At the GAM level, ZnSnSb2 (I-42d) (+0.75% biaxial strain in the (110) plane) (remark: without LO-TO splitting) shows a highest Γ-point phonon frequency of 166 cm-1.